compound	case	method	spin-up minus spin-down electron count in the atom's Voronoi cell [electrons]
diamond cubic silicon	Pt_{Si}-C_{Si} associate, charge -1, spin 1/2, about Cs symmetry, nucleus: Si with 4 Si at 2.35 to 2.37 Å, 3.8 Å from the atom with the most spin, mean of 2 alike	r2SCAN on HSE06 geometries	0.036